Calculated properties

[r2SCAN+rVV10] polar orthorhombic (Pca21) ZrO2 with Mg on 3.12% of the cation sites and compensating vacancies on 1.56% of the O sites, (111) film at -1% biaxial strain, one quasi-random Zr31MgO63 cell: density = 5.971 g/cm³, effective polar phonon frequency = 309 cm-1
[rev-vdW-DF2] solid Pd(C9H5F5NO)2 (C9H5F5NO has SMILES [O-]C(=Cc1ccccn1)C(F)(F)C(F)(F)F), molecular crystal, space group P21/c, 2 formula units per primitive cell: density = 2.081 g/cm³, lattice constant along the unique axis = 5.900 Å
[rev-vdW-DF2] solid Zn(Me)2, molecular crystal, space group P21/c, Z = 4 in the primitive cell: density = 1.746 g/cm³, lattice constant along the unique axis = 7.375 Å, lowest optical phonon wavenumber at Γ = 27 cm-1
[PBEsol] NiSi [#62], random distribution of nickel vacancies, concentration 12% on the nickel sublattice, 6.2 per 100 sites overall (remark: a cell changed shape, which a film might not allow): density = 5.75 g/cm³, volume change from the perfect crystal with as many sites (uncertain by 0.5 points or more) = -3.0 %
[r2SCAN+rVV10] polar orthorhombic (Pca21) Hf0.5Zr0.5O2 with Mg on 6.25% of the cation sites and compensating vacancies on 3.12% of the O sites, (001) film at -2% biaxial strain, one quasi-random Hf15Zr15Mg2O62 cell: density = 8.118 g/cm³, effective polar phonon frequency = 303 cm-1
[r2SCAN+rVV10] ZrO2 with the monoclinic P21/c structure and dual cation substitution by Lu (6.25%) and Nb (6.25%), σ = 0, single SQS configuration, Zr28Lu2Nb2O64: density = 6.103 g/cm³, effective polar phonon frequency = 342 cm-1
[r2SCAN+rVV10] In-substituted wurtzite GaN (33.3% cation-site substitution), (0001) growth plane, +2% biaxial strain, disorder represented by a single quasi-random Ga32In16N48 supercell: density = 6.345 g/cm³, effective polar phonon frequency (perpendicular to c) = 491 cm-1, effective polar phonon frequency (along c) = 476 cm-1
[r2SCAN+rVV10] Al-doped monoclinic Hf0.5Zr0.5O2 (P21/c) with Al on 6.25% of cation sites and charge-compensating vacancies on 1.56% of O sites, ε_xx = ε_yy = +3% referred to the polar phase's (001) plane, this phase's own lowest-energy orientation, one SQS realization, Hf15Zr15Al2O63: density = 7.578 g/cm³, effective polar phonon frequency = 340 cm-1
[r2SCAN+rVV10] Y-doped monoclinic ZrO2 (P21/c) with Y on 18.8% of cation sites and charge-compensating vacancies on 4.69% of O sites, σ = 0, single SQS configuration, Zr26Y6O61: density = 5.597 g/cm³, effective polar phonon frequency = 337 cm-1
[PBEsol] Mo [#229], O atoms randomly occupying interstitial sites, defect-to-lattice-site ratio 6.0:100 (remark: not fully relaxed): density = 10.2 g/cm³, volume change from the perfect crystal with as many sites (uncertain by 0.5 points or more) = 3.3 %
[r2SCAN+rVV10] Pca2₁ ZrO2 with an uncompensated oxygen-vacancy concentration of 3.12% of the O sublattice, film orientation: (001), biaxial strain: -2%, cell: Zr32O62: density = 6.171 g/cm³, effective polar phonon frequency = 329 cm-1
[rev-vdW-DF2] Mn(CO)5Cl(cr), Pnma molecular crystal, 4 f.u. per primitive cell: density = 2.029 g/cm³, shortest lattice constant = 5.868 Å, middle lattice constant = 11.240 Å, longest lattice constant = 11.439 Å, lowest optical phonon wavenumber at Γ = 34 cm-1
[PBEsol] Ta [#229], C atoms randomly occupying interstitial sites, defect-to-lattice-site ratio 12.0:100: density = 16.4 g/cm³, volume change from the perfect crystal with as many sites (uncertain by 0.5 points or more) = 5.6 %
[PBEsol] Mo3Si [#223], silicon atoms randomly occupying molybdenum lattice sites, concentration 4% on the molybdenum sublattice, 3.1 per 100 sites overall: density = 8.97 g/cm³, volume change from the perfect crystal with as many sites (uncertain by 0.5 points or more) = -0.2 %
[r2SCAN+rVV10] wurtzite Al0.75Sc0.25N with substitutional Ca (4.17% of cations) and substitutional O (4.17% of anions), σ = 0, single SQS configuration, Al34Sc12Ca2N46O2: density = 3.349 g/cm³, effective polar phonon frequency (perpendicular to c) = 610 cm-1, effective polar phonon frequency (along c) = 492 cm-1
[PBEsol] Rh [Fm-3m], randomly placed interstitial N atoms, 2.9 per 100 lattice sites: density = 12.5 g/cm³, volume change from the perfect crystal with as many sites (uncertain by 0.5 points or more) = 1.8 %
[r2SCAN+rVV10] Pca2₁ ZrO2 with 6.25% Ga on cation sites, compensated by vacancies on 1.56% of O sites, (001) growth plane, +2% biaxial strain, disorder represented by a single quasi-random Zr30Ga2O63 supercell: density = 5.808 g/cm³, effective polar phonon frequency = 267 cm-1
[r2SCAN+rVV10] HfO2 with the monoclinic P21/c structure and dual cation substitution by Lu (12.5%) and Ta (12.5%), σ = 0, single SQS configuration, Hf24Lu4Ta4O64: density = 10.181 g/cm³, effective polar phonon frequency = 339 cm-1
[r2SCAN+rVV10] monoclinic Hf0.5Zr0.5O2 of space group P21/c doped with Al (6.25% of cation sites) and Ga (6.25% of cation sites), compensated by vacancies on 3.12% of O sites, σ = 0, single SQS configuration, Hf14Zr14Al2Ga2O62: density = 7.552 g/cm³, effective polar phonon frequency = 346 cm-1
[r2SCAN+rVV10] polar orthorhombic (Pca21) Hf0.5Zr0.5O2 with Zn on 9.38% of the cation sites and compensating vacancies on 4.69% of the O sites, stress-free, one quasi-random Zr15Hf14Zn3O61 cell: density = 7.856 g/cm³, effective polar phonon frequency = 284 cm-1
[r2SCAN+rVV10] wurtzite ZnO with Mg on 16.7% of the cation sites, (0001) film at -2% biaxial strain, one quasi-random Zn40Mg8O48 cell: density = 5.391 g/cm³, effective polar phonon frequency (perpendicular to c) = 433 cm-1, effective polar phonon frequency (along c) = 425 cm-1
[r2SCAN+rVV10] Sr-doped monoclinic Hf0.5Zr0.5O2 (P21/c) with Sr on 3.12% of cation sites and charge-compensating vacancies on 1.56% of O sites, ε_xx = ε_yy = -2% referred to the polar phase's (001) plane, this phase's own lowest-energy orientation, one SQS realization, Zr16Hf15SrO63: density = 8.020 g/cm³, effective polar phonon frequency = 359 cm-1
[rev-vdW-DF2] solid Zn4(C5H9O)4(Et)4 (C5H9O has SMILES [O-]C1CCCC1), molecular crystal, space group P21, 2 formula units per primitive cell: density = 1.521 g/cm³, lattice constant along the unique axis = 19.103 Å
[r2SCAN+rVV10] monoclinic ZrO2 of space group P21/c doped with Y (6.25% of cation sites) and Ti (3.12% of cation sites), compensated by vacancies on 1.56% of O sites, σ = 0, single SQS configuration, Zr29Y2TiO63: density = 5.705 g/cm³, effective polar phonon frequency = 344 cm-1